DFT results

compound & space group & system & theory & remark & result \\
\hline
diamond cubic Si & Fd-3m & Sn_Si–Al_Si pair, energetically preferred configuration in each charge state & DD-r2SCAN & - & relaxation volume (charge 0) 16.6 Å³; slope of the formation energy with tensile biaxial strain in the (001) plane (charge 0) -130 meV/%; slope of the formation energy with tensile strain under uniaxial stress along [110] (charge 0, minimum over orientations) -90 meV/%; slope of the formation energy with tensile strain under uniaxial stress along [110] (charge 0, maximum over orientations) -32 meV/% \\
wurtzite AlN & - & S_i, most stable configuration on the diffusion path & hybrid DFT (HSE06) & depends on the cell's size; a rival form or path lies close; not checked against measurements & relaxation volume (charge -2, Fermi level at the valence band top) 21.3 Å³; relaxation volume (charge -2, Fermi level at the conduction band bottom) 7.3 Å³ \\
monoclinic ZrO2 & - & Pb_Zr, energetically preferred configuration in each charge state & DD-r2SCAN & not checked against measurements & relaxation volume (charge 0) 3.4 Å³; slope of the formation energy with tensile biaxial strain in the (001) plane (charge 0) -43 meV/%; slope of the formation energy with tensile strain under uniaxial stress along [100] (charge 0) -13 meV/% \\
3C-SiC & F-43m & interstitial B, in the lowest form on its migration path & DFT (r2SCAN) & not checked against measurements & relaxation volume (charge +3, Fermi level at the valence band top) 1.9 Å³; relaxation volume (charge +3, Fermi level at the conduction band bottom) 0.6 Å³ \\
sphalerite ZnTe & - & H_i–H_i pair, energetically preferred configuration in each charge state & DD-r2SCAN & not checked against measurements & relaxation volume (charge 0) 6.4 Å³; slope of the formation energy with tensile biaxial strain in the (001) plane (charge 0, minimum over orientations) -23 meV/%; slope of the formation energy with tensile biaxial strain in the (001) plane (charge 0, maximum over orientations) -16 meV/%; slope of the formation energy with tensile strain under uniaxial stress along [110] (charge 0, minimum over orientations) -11 meV/%; slope of the formation energy with tensile strain under uniaxial stress along [110] (charge 0, maximum over orientations) -8 meV/% \\
alpha-Al2O3 & - & W_Al, energetically preferred configuration in each charge state & DD-r2SCAN & not checked against measurements & relaxation volume (charge +2, Fermi level at the valence band top) 9.2 Å³; relaxation volume (charge +2, Fermi level at the conduction band bottom) 25.3 Å³ \\
α-GaN & - & Rh_Ga, energetically preferred configuration in each charge state & hybrid DFT (HSE06) & not checked against measurements & relaxation volume (charge +1, Fermi level at the valence band top) 3.1 Å³; relaxation volume (charge +1, Fermi level at the conduction band bottom) 9.2 Å³; slope of the formation energy with tensile biaxial strain in the (001) plane (charge +1, Fermi level at the valence band top) -130 meV/%; slope of the formation energy with tensile strain under uniaxial stress along [100] (charge +1, Fermi level at the valence band top, minimum over orientations) -88 meV/%; slope of the formation energy with tensile strain under uniaxial stress along [100] (charge +1, Fermi level at the valence band top, maximum over orientations) -22 meV/% \\
MoSi2 & I4/mmm & In_Mo & DFT (r2SCAN) & - & relaxation volume (225-site supercell) 11.2 Å³; distance from the defect atom to the nearest Si atom 2.73 Å; Bader charge of the In defect atom 0.48 e \\
baddeleyite-type HfO2 & - & N_i–Ti_Hf pair, energetically preferred configuration in each charge state & hybrid DFT (HSE06) & not checked against measurements & relaxation volume (charge -1, Fermi level at the valence band top) 2.7 Å³; relaxation volume (charge -1, Fermi level at the conduction band bottom) 2.6 Å³; slope of the formation energy with tensile biaxial strain in the (001) plane (charge -1, Fermi level at the valence band top) 66 meV/%; slope of the formation energy with tensile strain under uniaxial stress along [100] (charge -1, Fermi level at the valence band top) -42 meV/% \\
NbSi2 & P6222 & W_Si & DFT (r2SCAN) & - & relaxation volume (243-site supercell) 6.1 Å³; distance from the defect atom to the nearest Si atom 2.63 Å; displacement of the W defect atom from the center of its site 0.14 Å; Bader charge of the W defect atom -0.03 e \\
zinc-blende SiGe & F-43m & vacancy of Ge next to a vacancy of Si, an ordered alloy, in its lowest form at each charge & hybrid DFT (HSE06) & the spin is unsure; not checked against measurements & relaxation volume (charge -3, Fermi level at the valence band top) -35.1 Å³; relaxation volume (charge -3, Fermi level at the conduction band bottom) -26.7 Å³; slope of the formation energy with tensile biaxial strain in the (001) plane (charge -3, Fermi level at the valence band top, minimum over orientations) 205 meV/%; slope of the formation energy with tensile biaxial strain in the (001) plane (charge -3, Fermi level at the valence band top, maximum over orientations) 259 meV/%; slope of the formation energy with tensile strain under uniaxial stress along [110] (charge -3, Fermi level at the valence band top, minimum over orientations) 72 meV/%; slope of the formation energy with tensile strain under uniaxial stress along [110] (charge -3, Fermi level at the valence band top, maximum over orientations) 177 meV/% \\
c-BN & - & F_i, most stable configuration on the diffusion path & DFT (r2SCAN) & depends on the cell's size; not checked against measurements & relaxation volume (charge -1, Fermi level at the valence band top) 11.9 Å³; relaxation volume (charge -1, Fermi level at the conduction band bottom) 11.4 Å³ \\
diamond-cubic Ge & Fd-3m & Ta_i, most stable configuration on the diffusion path & DFT-PBEsol & the same calculation in r2SCAN missed its lab check & relaxation volume (charge +2, Fermi level at the valence band top) 17.9 Å³; relaxation volume (charge +2, Fermi level at the conduction band bottom) 32.0 Å³ \\
β-Ga2O3 & C2/m & C on O's site next to F on O's site, in its lowest form at each charge & DFT (r2SCAN) & not checked against measurements & relaxation volume (charge -1, Fermi level at the valence band top) 12.1 Å³; relaxation volume (charge -1, Fermi level at the conduction band bottom) 4.9 Å³; slope of the formation energy with tensile biaxial strain in the (001) plane (charge -1, Fermi level at the valence band top) -222 meV/%; slope of the formation energy with tensile strain under uniaxial stress along [100] (charge -1, Fermi level at the valence band top) -70 meV/% \\
bixbyite In2O3 & - & Si_i, most stable configuration on the diffusion path & DFT-PBEsol & not checked against measurements & relaxation volume (charge +4, Fermi level at the valence band top) 27.4 Å³; relaxation volume (charge +4, Fermi level at the conduction band bottom) 48.6 Å³ \\
C & Fd-3m & N on C's site next to O on C's site, in its lowest form at each charge & hybrid DFT (HSE06) & - & relaxation volume (charge -1, Fermi level at the valence band top) 4.3 Å³; relaxation volume (charge -1, Fermi level at the conduction band bottom) 3.5 Å³; slope of the formation energy with tensile biaxial strain in the (001) plane (charge -1, Fermi level at the valence band top, minimum over orientations) -313 meV/%; slope of the formation energy with tensile biaxial strain in the (001) plane (charge -1, Fermi level at the valence band top, maximum over orientations) -46 meV/%; slope of the formation energy with tensile strain under uniaxial stress along [110] (charge -1, Fermi level at the valence band top, minimum over orientations) -162 meV/%; slope of the formation energy with tensile strain under uniaxial stress along [110] (charge -1, Fermi level at the valence band top, maximum over orientations) 117 meV/% \\
CuAl2 & I4/mcm & H_i & DFT (r2SCAN) & - & relaxation volume (192-site supercell) 6.3 Å³; distance from the defect atom to the nearest Al atom 1.64 Å; Bader charge of the H defect atom -0.94 e \\
ZB InP & - & Na_i, most stable configuration on the diffusion path & DFT-PBEsol & the same calculation in r2SCAN missed its lab check & relaxation volume (charge +1, Fermi level at the valence band top) 17.1 Å³; relaxation volume (charge +1, Fermi level at the conduction band bottom) 30.0 Å³ \\
bixbyite Sc2O3 & - & Zr_Sc, energetically preferred configuration in each charge state & DFT (r2SCAN) & not checked against measurements & relaxation volume (charge +1, Fermi level at the valence band top) 2.0 Å³; relaxation volume (charge +1, Fermi level at the conduction band bottom) 3.3 Å³; slope of the formation energy with tensile biaxial strain in the (001) plane (charge +1, Fermi level at the valence band top, minimum over orientations) -29 meV/%; slope of the formation energy with tensile biaxial strain in the (001) plane (charge +1, Fermi level at the valence band top, maximum over orientations) -22 meV/%; slope of the formation energy with tensile strain under uniaxial stress along [110] (charge +1, Fermi level at the valence band top, minimum over orientations) -11 meV/%; slope of the formation energy with tensile strain under uniaxial stress along [110] (charge +1, Fermi level at the valence band top, maximum over orientations) -8 meV/% \\
NiSi & Pnma & He_i, most favorable position, He surrounded by 4 Si and 6 Ni atoms & DFT (r2SCAN) & rough, from a coarse k-mesh & relaxation volume 6.9 Å³ \\
beta-Si3N4 & - & Ta_Si, energetically preferred configuration in each charge state & DFT (r2SCAN) & not checked against measurements & relaxation volume (charge 0) 10.6 Å³ \\
ZB GaAs & - & Ti_Ga, energetically preferred configuration in each charge state & DD-r2SCAN & - & relaxation volume (charge 0) 6.2 Å³; slope of the formation energy with tensile biaxial strain in the (001) plane (charge 0, minimum over orientations) -44 meV/%; slope of the formation energy with tensile biaxial strain in the (001) plane (charge 0, maximum over orientations) -13 meV/%; slope of the formation energy with tensile strain under uniaxial stress along [110] (charge 0, minimum over orientations) -21 meV/%; slope of the formation energy with tensile strain under uniaxial stress along [110] (charge 0, maximum over orientations) -6 meV/% \\
InGaZnO4 & P2/m & Al on Ga's site next to interstitial O, with its cations ordered, in its lowest form at each charge & DFT (r2SCAN) & not checked against measurements & relaxation volume (charge 0) 6.5 Å³; slope of the formation energy with tensile biaxial strain in the (001) plane (charge 0) -6 meV/%; slope of the formation energy with tensile strain under uniaxial stress along [100] (charge 0) -26 meV/% \\
Ni5Al3 & Cmmm & interstitial N, with the a axis shorter than b & DFT (r2SCAN) & - & relaxation volume (192-site supercell) 8.6 Å³; distance from the defect atom to the nearest Ni atom 1.85 Å; Bader charge of the N defect atom -2.04 e \\
hexagonal Al5W & No. 182 & Cl substituting for Al in an off-center position, Al site, Wyckoff position 6g & DFT (r2SCAN) & - & relaxation volume (216-site supercell) 8.2 Å³; distance from the defect atom to the nearest Al atom 2.30 Å; displacement of the Cl defect atom from the center of its site 0.77 Å \\
HfSiO4 & I41/amd & B_i, most stable configuration on the diffusion path & DFT-PBEsol & not checked against measurements & relaxation volume (charge +3, Fermi level at the valence band top) 5.3 Å³; relaxation volume (charge +3, Fermi level at the conduction band bottom) 16.2 Å³ \\